{"compound": "Y3Sc2", "space_group": "C2/c", "system": "(001) surface, 8.3 Å film", "method": "HISS", "remark": "doubtful: it includes the strain energy of another functional's geometry", "surface energy [J/m2]": 1.28}
{"compound": "AgSr₈", "space_group": "I4/mmm", "system": "(001)-oriented surface, thickness t = 8.8 Å", "method": "r2SCAN+D4", "surface energy [J/m2]": 0.38}
{"compound": "Au4Ag3Al", "space_group": "P4/mmm", "system": "(110) surface, 6.3 Å film", "method": "PBEsol", "surface energy [J/m2]": 1.10}
{"compound": "FePd5Cu6", "space_group": "Immm", "system": "(001) surface, 11.5 Å film", "method": "PBEsol", "surface energy [J/m2]": 1.74}
{"compound": "Rh₈Sn", "space_group": "I4/mmm", "system": "(110)-oriented surface, thickness t = 11.5 Å", "method": "PET-OMat-S (machine-learned potential)", "surface energy [J/m2]": 2.34}
{"compound": "Hf2ZrIn3", "space_group": "Cmmm", "system": "(010) surface, 19.7 Å film", "method": "r2SCAN+SOC", "surface energy [J/m2]": 1.43}
{"compound": "Ca₂CuNi₃Si₂", "space_group": "P3m1", "system": "(11-20)-oriented surface, thickness t = 4.0 Å", "method": "PBEsol", "surface energy [J/m2]": 1.50}
{"compound": "V3W2Mo3", "space_group": "Immm", "system": "(010) surface, 10.9 Å film", "method": "LDA", "remark": "doubtful: it includes the strain energy of another functional's geometry", "surface energy [J/m2]": 3.44}
{"compound": "RhZn2Ga", "space_group": "P63/mmc", "system": "(11-20) surface, 10.4 Å film", "method": "PET-MAD-S 1.6 (machine-learned potential)", "surface energy [J/m2]": 1.26}
{"compound": "Bi₂O₆Se", "space_group": "Ccce", "system": "(110)-oriented surface, thickness t = 8.0 Å", "method": "r2SCAN+D3(BJ)-ATM", "surface energy [J/m2]": 0.41}
{"compound": "Pt4Pd3", "space_group": "Immm", "system": "(010) surface, 5.9 Å film", "method": "LDA", "remark": "doubtful: it includes the strain energy of another functional's geometry", "surface energy [J/m2]": 2.51}
{"compound": "Cs₅CuSb₂", "space_group": "R-3m", "system": "(10-10)-oriented surface, thickness t = 9.2 Å", "method": "r2SCAN+rVV10", "surface energy [J/m2]": 0.37}